Q: What does MS-B86bl give for Ag incorporated on the Pd sublattice (AgPd) in PdRh7 (space group Fm-3m, #225) (1 out of 4) (remark: doubtful: it includes the strain energy of another functional's geometry)?
A: The substitution energy is 0.94 eV.